Simulation summary

crystal & symmetry & method & remark & result & experiment \\
\hline
FrReO4 (francium rhenium oxide) & I41/a, tetragonal & r2SCAN & - & d_NN(Re–O) 1.73 angstrom; d_NN(Fr–O) 3.18 angstrom & - \\
RbAuH4 (rubidium gold hydride) & C2/c, monoclinic & r2SCAN & - & d_NN(Au–H) 1.63 angstrom; d_NN(Rb–H) 2.96 angstrom & - \\
SrCa2F7 (strontium calcium fluoride) & Cm, monoclinic & r2SCAN & - & bulk modulus B_0 80 GPa & - \\
V4AuC2Sb & P-6m2, hexagonal & r2SCAN & - & cell volume per atom 13.0 Å³/atom & - \\
CuMgPdO4 (copper magnesium palladium oxide) & Imma, orthorhombic & r2SCAN shifted to the HSE06 gap & - & RI (long-wavelength limit) 2.35; electronic dielectric constant 5.50; refractive index at 589 nm 2.50; long-wavelength refractive-index anisotropy 0.089; birefringence at 589 nm 0.075; direct absorption edge (α = 1 μm⁻¹) 2.76 eV & - \\
ordered Cs2AgSb0.5P0.5 & Amm2, orthorhombic & r2SCAN+rVV10 & - & elastic modulus c44 1.8 GPa; elastic modulus c55 15.0 GPa; elastic modulus c66 4.3 GPa & - \\
intermetallic Pd8AgZn2 & C2/m, monoclinic & r2SCAN & - & d_NN(Pd–Zn) 2.62 angstrom; d_NN(Pd–Ag) 2.72 angstrom & - \\
Tl3Fe2Cl8 (thallium iron chloride) & P-1, triclinic & r2SCAN+U+rVV10 & - & Fe local moment 3.71 Bohr magnetons & - \\
LaCu4P2 (lanthanum copper phosphide) & R-3m, rhombohedral & r2SCAN & - & interband ε_2 at 0.5 eV 0.50; interband ε_2 at 0.75 eV 6.5; interband ε_2 at 1 eV 9.6; interband ε_2 at 1.25 eV 14; interband ε_2 at 1.5 eV 19; interband ε_2 at 2 eV 19 & - \\
Heusler Pd2MnSb & Fm-3m & r2SCAN & - & DOS(E_F) (with SOC) 0.33 per eV per atom & - \\
BaCa2Al2Ge2 (barium calcium aluminum germanide) & Immm, orthorhombic & r2SCAN & - & real part of the dielectric constant at a wavelength of 633 nm 11; Im(ε) at 633 nm 12 & - \\
C19H13CoNO5 & C2/c, monoclinic & HSE06 & - & computed minimum direct energy gap 2.94 eV & - \\
K2AgBaBr5 (potassium silver barium bromide) & Cmc21, orthorhombic & r2SCAN+rVV10 & - & 4p orbital population per Br atom (occupied states) 5.7; occupied Br 4p band center relative to the valence band maximum -1.86 eV & - \\
intermetallic SrAg7Al5 & Imm2, orthorhombic & r2SCAN & - & mean atoms-in-molecules (AIM) charge on Sr 1.35 e; mean atoms-in-molecules (AIM) charge on Ag -0.68 e; mean atoms-in-molecules (AIM) charge on Al 0.68 e & - \\
Ag2CuAlTe4 (silver copper aluminum telluride) & I-4, tetragonal & r2SCAN+rVV10 & - & real part of the dielectric constant at a wavelength of 633 nm 0.67; Im(ε) at 633 nm 1.0 & - \\
NASICON-type LiZr2(PO4)3 & R-3c, rhombohedral & r2SCAN & - & E_hull 18 meV/atom; cohesive energy 6.11 eV per atom; mass per unit volume 3.18 g cm⁻³ & LiZr2(PO4)3 (phase not stated): density 3.14 g/cm³ (single crystal, directly measured density) \\
Ca2Ag7Zn & P-4m2 & r2SCAN & - & mean atoms-in-molecules (AIM) charge on Ca 1.43 e; mean atoms-in-molecules (AIM) charge on Ag -0.43 e; mean atoms-in-molecules (AIM) charge on Zn 0.17 e & - \\
NiCrCl6 (nickel chromium chloride) & P-31m, trigonal & r2SCAN+U+rVV10 & - & reflectivity at 450 nm 15 %; reflectivity at 550 nm 11 %; reflectivity at 633 nm 10 %; reflectivity at 650 nm 10 % & - \\
intermetallic HfNi9Zn2 & P4/mmm, tetragonal & r2SCAN & - & elastic modulus c11 265 GPa; elastic modulus c12 153 GPa; elastic modulus c13 167 GPa; elastic modulus c33 246 GPa; elastic modulus c44 128 GPa; elastic modulus c66 115 GPa & - \\
Ti10Ge6C & P-31m, trigonal & r2SCAN & - & ρλ along the worst axis 40.0 ×10⁻¹⁶ Ω m² & - \\
TlGa(SeO4)2 & C2/m, monoclinic & r2SCAN & - & modulus of rigidity 22.0 GPa; E-modulus 55.4 GPa; Poisson coefficient 0.26; mass per unit volume 5.09 g cm⁻³; B 30.4 GPa; universal elastic anisotropy index 1.8 & - \\
intermetallic Mg2Au2Ga3 & C2/m, monoclinic & r2SCAN & metallic, and in good metals electrons carry most of the heat & bulk modulus divided by modulus of rigidity 3.32; longitudinal sound velocity 3.70 km/s; transverse acoustic velocity 1.72 km/s; average sound velocity 1.93 km/s; Debye temperature θ_D 219 K; amorphous limit of the lattice thermal conductivity 0.57 W/(m K) & - \\
PbSe3 & P21/m & r2SCAN+rVV10 & - & CBM effective mass 0.28 m₀ & - \\
Ba2Eu2ZnPtO8 & Pnma & r2SCAN & - & effective density of states for holes at room temperature 5.8e+20 cm⁻³; E(VB) − E(VB−1) in the spin channel of the valence-band maximum 0.00 eV; energy separation between the spin-up and spin-down valence-band maxima 0.14 eV & - \\
BaB2S6 & Cmce & r2SCAN shifted to the HSE06 gap & - & direct absorption edge (α = 1 μm⁻¹) 3.85 eV; computed absorption onset energy minus bandgap 0.25 eV; direct absorption edge (α = 10 μm⁻¹) 4.37 eV; absorption coefficient at 589 nm from direct transitions 0.00 per μm; ideal solar cell efficiency η (thickness L = 0.5 μm, direct absorption) 0.3 % & - \\
Nb2PtSe4S2 & C2/m & r2SCAN+rVV10 & - & average imaginary part of the interband relative permittivity (800–2500 nm) 6.5 & - \\
ordered CsLi2Sb0.5As0.5 & Pmm2, orthorhombic & r2SCAN+rVV10 & - & shortest Li–Li bond length 2.56 angstrom; d_NN(Li–As) 2.60 angstrom; d_NN(Li–Sb) 2.76 angstrom; d_NN(Cs–Li) 3.54 angstrom & - \\
Na3NbF8 (sodium niobium fluoride) & C2/c, monoclinic & r2SCAN & - & electron DOS effective mass 11 m₀; effective density of states in the conduction band at room temperature 9.6e+20 cm⁻³; CB1–CB2 separation 0.00 eV; hole mass 22 m₀; density-of-states mass m_d* for holes 17 m₀; effective density of states for holes at room temperature 1.8e+21 cm⁻³ & - \\
intermetallic PtAu2In4 & P-1, triclinic & r2SCAN & - & unscreened Drude plasma energy 6.34 eV; minimum unscreened plasma energy over polarizations 5.28 eV; lowest plasmon energy 10.03 eV; localized surface plasmon resonance quality factor −ε_1/ε_2 at 633 nm 0.56; fraction of incident sunlight absorbed by an opaque specimen 27 %; luminous transmittance of a 10 nm thick film 21 % & - \\
Sr3Pr2UP6 (strontium praseodymium uranium phosphide) & C2/m, monoclinic & r2SCAN+rVV10 shifted to the HSE06 gap & - & RI (λ = 589 nm, ⊥ ab plane) 2.80; RI at 589 nm (along a) 4.14; b-axis refractive index at 589 nm 4.25 & - \\
KPbNiF6 & P312 & r2SCAN+U & - & E_hull 118 meV/atom; mass per unit volume 4.45 g cm⁻³; E_form (SOC) -2.367 eV per atom & - \\
intermetallic NiRh2Ir3 & C2/c, monoclinic & r2SCAN & - & 3d-projected local density of states at the Fermi level per eV per nickel atom 1.27; 4d-projected local density of states at the Fermi level per eV per rhodium atom 1.17; 5d-projected local density of states at the Fermi level per eV per iridium atom 0.99 & - \\